Simulation summary

We ran GAM on a neutral Si-on-Al antisite in SrAlSiN3 (space group P21) (48-atom cell) (remark: doubtful: the moment doesn't fit the electron count, so bands are partly filled on this k-mesh) and found that its net spin moment of the cell is 0.805 μB and its largest spin moment on one atom is 0.046 μB. When a (100) slab of K2PdS2 (approx. thickness 9 Å, Na instead of the outermost K) is calculated with DFT-PBEsol, the mean distance to the nearest neighbour is 2.564 Å, the height between the outermost atoms is 7.592 Å and the distance from a replaced site to the nearest atom of the rest of the film is 2.942 Å. We ran DFT-r2SCAN on AsPSb2Sr6 (space group Pmm2) and found that its hole mass (harmonic mean over directions) is 0.851 m_e and its energy of mixing from Sr3AsSb and Sr3PSb in the Pmmn structure is 0.931 meV/atom. When the (311) L12 NbRu3 surface (4.6 Å slab) is calculated with DFT-r2SCAN, the work function is 4.37 eV. When a neutral Rb vacancy (V_Rb) in Br5ClHfRb2 (space group I4mm) (36-atom cell, μi = μi(pure element)) is calculated with optB86b-vdW (remark: doubtful: it includes the strain energy of another functional's geometry), the formation energy is 4.98 eV. When the (100) PdSi2Zr2 surface (space group Immm) (7.6 Å slab) is calculated with DFT (LDA) (remark: doubtful: it includes the strain energy of another functional's geometry), the surface energy is 2.50 J/m2. We ran DFT-HSE06 on the (110) FeTaTi2 surface (space group P4/mmm) (6.3 Å slab) and found that its density of states within about 0.2 eV of the Fermi level is 0.541 states/eV per atom. When MnB (space group Cmcm) is calculated with DFT-HSE06, the density of states within about 0.4 eV of the Fermi level is 0.264 states/eV per atom, the spin polarisation near the Fermi level is -22.44 % and the largest spin moment on one atom is 3.174 μB. We ran DFT-HSE06 on a neutral Ge vacancy (site 1 of 2) in Y8Ge5Sn (space group I-4) (28-atom cell) and found that its density of states within about 0.4 eV of the Fermi level is 0.484 states/eV per atom. When the (100) surface of KCO2H (space group Cmcm) (8.8 Å film) is calculated with HLE17, the ionization energy is 8.63 eV. We ran r2SCAN+D3(BJ) on Se8TiZr3 (space group P-3m1) and found that its volume is 24.6 Å³/atom. When a neutral Ti vacancy (V_Ti) (14-fold site) in CrRu4Ti3 (space group P4/mmm) (32 atoms per supercell) is calculated with DFT-PBEsol (remark: doubtful), the net spin moment of the cell is 5.061 μB. When Mo3S2Te6W (space group Pm) is calculated with r2SCAN+D3(BJ), the density of states within about 0.4 eV of the Fermi level is 0.301 states/eV per atom. When Cu12NiPt (space group P-1) is calculated with DFT-HSE06, the volume is 12.1 Å³/atom. When the (010) surface of ScGaN2 (space group C2/m) (7.7 Å film) is calculated with r2SCAN+rVV10 (remark: doubtful: the cell's symmetry or starting geometry may have kept it from a lower structure), the surface energy is 2.82 J/m2. We ran DFT-PBEsol on Ag3AuCu16Hf4 (space group P-43m) and found that its density of states within about 0.4 eV of the Fermi level is 0.436 states/eV per atom and its energy of mixing from HfAuCu4 and HfAgCu4 in the F-43m structure is -0.826 meV/atom.